{"compound": "a-GeO2", "system": "reaction Ge-O + HF → Ge-F + H-O of one molecule with one Ge-O bond, lowest-lying among such bonds considered", "method": "rev-vdW-DF2 on r²SCAN+rVV10 geometries", "remark": "barely checked against measurements; a learned potential made the glass; probably about 0.2 eV too low, to judge by coupled cluster on molecules; the attacked bond doesn't fully break", "barrier height ΔE‡ relative to the infinitely separated molecule and glass [eV]": -0.12}
{"compound": "c-CH2CH2CH2CHCH/Ru(0001)", "method": "RPBE//rev-vdW-DF2", "remark": "the same calculation in rev-vdW-DF2 missed its lab check", "adsorption energy E_ads (negative = bound) [eV]": -0.18, "energy of formation from CH4(g) and H2(g) [eV]": 5.19}
{"compound": "reaction SiF3-SiH3 + HF2⁻ (Si-Si cleavage, aqueous, Si cluster model)", "system": "1 M etchant, 3 more waters treated explicitly, associative channel", "method": "ωB97M-V/SMD//B3LYP-D4", "remark": "this method missed its lab check", "largest free energy barrier at 25 °C measured from the reactants or any preceding minimum [kJ mol⁻¹]": 58.4, "log10 of the Eyring rate constant per bond (s⁻¹) at 25 °C and 1 M etchant": 2.6, "common logarithm of the per-bond second-order rate constant k2 in L mol⁻¹ s⁻¹ (Eyring theory, 25 °C, infinite dilution)": 5.2}
{"compound": "free pair of neutral nickel and bismuth atoms", "system": "most stable electronic state found", "method": "scalar-relativistic r²SCAN", "energy spacing of the two most stable electronic configurations identified at an interatomic distance of 0.8 Å [eV]": 0.27, "energy spacing of the two most stable electronic configurations identified at an interatomic distance of 0.9 Å [eV]": 0.66, "energy spacing of the two most stable electronic configurations identified at an interatomic distance of 1 Å [eV]": 0.50, "energy spacing of the two most stable electronic configurations identified at an interatomic distance of 1.1 Å [eV]": 0.86, "energy spacing of the two most stable electronic configurations identified at an interatomic distance of 1.2 Å [eV]": 0.04, "energy spacing of the two most stable electronic configurations identified at an interatomic distance of 1.3 Å [eV]": 0.67}
{"compound": "bare monoclinic HfO2(-111)", "system": "top Hf atom (originally bonded to 6 O) carrying 4 CF3COO (the surface has 4 H on its O atoms), 1.31 nm² cell", "method": "r²SCAN+rVV10", "remark": "a state may be metastable", "Bader atomic charge of Hf [e]": 2.79, "Q_Bader(ligands, total) [e]": -3.12, "Δz(Hf), outward positive [angstrom]": 0.17, "d_min(Hf–surface) [angstrom]": 2.11, "number of bonds still linking the Hf atom to the surface": 5}
{"compound": "bixbyite In2O3", "space_group": "Ia-3, No. 206", "system": "indium vacancy (V_In), charge q = -3, host site In (CN 6, d(In–O) = 2.18 Å)", "method": "r2SCAN meta-GGA", "remark": "such values missed their lab check", "O 1s core-electron binding energy shift ΔCEBE referenced to defect-free bulk (initial-state model, mean of 6 atoms at a distance of 2.5 Å from the defect centre) [eV]": -1.87}
{"compound": "a 5-layer stack of MoSe2 in AbA BcB AbA BcB AbA stacking", "system": "sites lettered from the bottom, anions in capitals", "method": "r²SCAN+rVV10", "remark": "not checked against measurements", "valence-band maximum (VBM) at Γ vs. vacuum above the slab [eV]": -5.200, "contribution of layer 1 from the bottom to the valence band maximum [%]": 6, "contribution of layer 2 from the bottom to the valence band maximum [%]": 27, "contribution of layer 3 from the bottom to the valence band maximum [%]": 35, "contribution of layer 4 from the bottom to the valence band maximum [%]": 27, "contribution of layer 5 from the bottom to the valence band maximum [%]": 6}
{"compound": "(101) face of alpha-cristobalite SiO2 carrying 4.9 hydroxyls per square nanometre as single silanols", "system": "C atom (in C2F4; bonded to 2 F and C, and to Si of the surface) of reacted C2F4 (turned into C2HF4O (with OH from the slab, on Si)), adsorption density 0.61 nm⁻²", "method": "PBEsol ΔSCF on r²SCAN+rVV10 geometries", "remark": "not checked against measurements; other products may be lower", "C 1s binding energy shift relative to C bonded to 2 F and C in gas-phase C2F4 [eV]": -1.52}
{"compound": "zinc-blende InAs", "space_group": "F-43m", "system": "Sr on In's site", "method": "r²SCAN+rVV10", "QTAIM charge of the Sr atom with the defect in the 0 charge state [e]": 1.42, "QTAIM charge of the Sr atom with the defect in the -1 charge state [e]": 1.42}
{"compound": "Al0.25Ga0.75N grown pseudomorphically on GaN(0001)", "system": "Ga atom (bonded to 4 N at 1.92 to 1.95 Å; 3.8 Å from the defect's centre; 4.2 Å into the GaN from the interface at the N face (000-1) of GaN) at interstitial H (charge -1; 5.5 Å into the GaN from the interface at the Ga face (0001) of GaN) in a stack", "method": "HSE06 ΔSCF", "remark": "atoms' shifts narrowly missed their lab check; one small model of the interface; the alloy is an ordered stand-in", "EB(Ga 2p) − ⟨EB⟩(Ga 2p inside defect-free GaN) [eV]": -0.48}
{"compound": "TiSi", "space_group": "Pnma", "system": "N trapped at a vacancy of Si, N next to 5 Ti, including the vacancy's formation, N taken from N2 gas, removed Si referred to the pure element", "method": "r²SCAN+rVV10 on rescaled r²SCAN geometries", "remark": "not checked against measurements", "solution energy E_sol excluding zero-point energy [eV]": 0.64, "dissolution energy with r2SCAN zero-point correction [eV]": 0.65}
{"compound": "the gas-phase dissociative electron attachment e⁻ + GaHBr → GaBr + H⁻", "method": "ωB97M-V//ωB97X-D3(BJ)", "remark": "not checked against measurements", "thermochemical reaction threshold ΔE(0 K) [eV]": 0.19}
{"compound": "Si-I", "system": "substitutional nitrogen (N_Si), charge 0, spin 1/2, about C3v symmetry, nucleus: N with 3 Si at 1.84 Å, part of the defect, 3.14 Å from the atom with the most spin", "method": "HSE06 hybrid DFT", "net p-electron spin within the atom's projector augmented-wave sphere [electrons]": 0.029}
{"compound": "Cl adatom on free-standing monolayer GaS", "method": "r²SCAN+rVV10", "remark": "not checked against measurements", "binding energy of the free neutral atom to the sheet (positive if bound) [eV]": 1.26}
{"compound": "wurtzite GaN", "space_group": "P63mc", "system": "As on N's site next to As on N's site, charge 0, atom: N with 4 Ga at 1.91 to 1.95 Å, 3.4 Å from the defect", "method": "r2SCAN meta-GGA", "QTAIM atomic charge of N in the ground state [e]": -1.61, "change in N Bader charge relative to the perfect crystal [e]": 0.00}
{"compound": "Ga-doped ZnO (P63mc, 2.78% of Zn sites substituted, 1.2×10²¹ cm⁻³)", "system": "neutral dopants in a periodic supercell, undoped r2SCAN lattice parameters, without SOC", "method": "HSE06 on r²SCAN geometries", "remark": "not checked against measurements", "dopant-induced VB edge shift (host-core reference) [eV]": -0.032, "spectral weight retained by the valence band edge [%]": 92, "percentage contribution of gallium to the valence band maximum (VBM) [%]": 0.1, "CBM energy of the doped crystal relative to the pristine CBM, after alignment at the host cores [eV]": -0.205, "unfolded weight at the conduction band edge Ec [%]": 99, "CBM weight on Ga [%]": 2.4}
{"compound": "amorphous InGaZnO4", "system": "reaction Zn-O + HF → Zn-F + H-O of one molecule with one Zn-O bond, at one 1.97 Å bond picked as typical, with the attacked Zn bonded to 5 O, and the leaving O to 1 Ga, 1 Zn and 1 In at angles of 99° and 126° to the bond, before the molecule comes", "method": "r²SCAN+rVV10", "remark": "a learned potential made the glass", "QTAIM charge of the attacked Zn center [e]": 1.32, "q_Bader(leaving O) [e]": -1.29}
{"compound": "peroxide defect (q = +2) formed by hole self-trapping in amorphous Ga-Zn oxide with Ga:Zn = 1:1", "system": "on atoms within a few Å of an O site at the top of the valence band, originally bonded to Zn at 1.86 Å, Ga at 1.97 Å, Zn at 2.01 Å, Zn at 2.01 Å", "method": "HISS", "remark": "a learned potential made the glass; not checked against measurements, and a related check on crystals missed; a single hole may be bound too weakly; one site in one model", "effective correlation energy U_eff [eV]": -0.90}
{"compound": "wurtzite Al0.67Sc0.33N alloyed with Gd at 16.7% of the cation sites", "system": "zero pressure, one Al24Sc16Gd8N48 SQS, single-domain state", "method": "DFT-LDA", "remark": "not checked against measurements", "C11 [GPa]": 251, "C12 [GPa]": 153, "C13 [GPa]": 134, "C33 [GPa]": 164, "C44 [GPa]": 90}
{"compound": "orthorhombic antipolar HfO2 (space group No. 61, Pbca) containing cerium on 37.5% of its cation sites", "system": "stress-free, Hf20Ce12O64 SQS supercell, one configuration", "method": "GGA-PBEsol", "short lattice constant of the pseudocubic cell [angstrom]": 5.194, "intermediate pseudocubic lattice constant [angstrom]": 5.204, "largest of the three pseudocubic cell lengths [angstrom]": 5.307}
{"compound": "cyclo[CH2CH2CH2CH2CH2CH2CH2CH2] adsorbed on Al-terminated θ-CuAl2(001)", "method": "rev-vdW-DF2", "vibrational zero-point energy change accompanying adsorption [eV]": -0.01, "q_ads (Bader) [e]": -0.10, "work function change upon adsorption at one adsorbate per 1.46 nm² [eV]": -0.19, "maximum harmonic vibrational wavenumber of the adsorbate [cm-1]": 2975}
{"compound": "clean copper (111) surface", "system": "bis(ethylcyclopentadienyl)ruthenium adsorbed on a full inhibitor layer of CF3COOH (bound by CF3COOH → C2O2F3* + ½ H2; 6.1 per nm²), slab cell with a surface area of 1.48 nm²", "method": "optB88-vdW//r²SCAN+rVV10", "remark": "not checked against measurements; the adsorbed precursor is ionized, so this holds only at about one per cell", "ΔE_ads for the molecularly adsorbed state (negative = stable) [eV]": -1.23}
{"compound": "interstitial selenium within the layer of free-standing single-layer 1T-PtSe2", "method": "HSE06 hybrid DFT", "remark": "depends on the cell's size; the same atoms are lower as another defect; not checked against measurements", "binding energy of the free neutral atom to the sheet (positive if bound) [eV]": -0.74}
{"compound": "4-formula-unit SrTiO3 perovskite supercell with 1 Ba substituted for Sr", "system": "(110)-oriented Pm film, misfit strain um = 0%", "method": "GGA-PBEsol", "remark": "not checked against measurements; for one orientation of the dopants", "elastic strain energy relative to the stress-free state [meV per formula unit]": 0.1, "average in-plane stress σ_avg (> 0 for tension) [GPa]": 0.2}